{"compound": "MeSH adsorbed on Ru(0001), with a quarter layer of O in hcp hollows (2×2)", "system": "coverage 0.99 per nm², intact", "method": "rev-vdW-DF2", "d_min(S_ads-Ru_surf) [angstrom]": 2.40}
{"compound": "MeSH adsorbed on bare RuAl(110)", "system": "coverage 1.00 per nm², intact", "method": "r2SCAN+rVV10", "remark": "at best metastable, as a reacted form is lower in r2SCAN+rVV10", "d_min(S_ads-Ru_surf) [angstrom]": 2.30, "largest S-H bond length change upon adsorption [angstrom]": 0.019, "largest S-C bond length change upon adsorption [angstrom]": 0.014, "largest C-H bond length change upon adsorption [angstrom]": 0.002}